According to RPBE, BaZrO3 in Pm-3m, #221 (cubic perovskite structure, in tension along [111], other stresses relaxed) (remark: the same calculation in r2SCAN missed its lab check; in r2SCAN an instability sets in before the peak) has an ideal strength in tension (first peak of the true stress vs. strain curve) of 47.1 GPa.